First-principles data

rhombohedral Mg2TiSiO6 (R3, rhombohedral) / PBE / lowest zone-center optical phonon frequency (negative if imaginary): 230.5 cm⁻¹ / average high-frequency dielectric constant: 4.053 / polarization-averaged long-wavelength refractive index: 2.013 / birefringence (ne − no): -0.197